bare (110)-oriented tantalum surface, surface Ta atom (bonded to H and 10 Ta; level with the adsorbate-free surface's top heavy atom; one of 2 alike) beside reacted SiH2Cl2 (split into SiH (on Ta), H (on Ta) and 2 × Cl (on Ta)), surface coverage 0.81 nm⁻²
functional: r²SCAN+rVV10
remark: other products may be lower
Ta–H bond length: 2.03 angstrom
smallest bond length d(Ta–Ta): 2.76 angstrom
maximum Ta–Ta bond length: 3.33 angstrom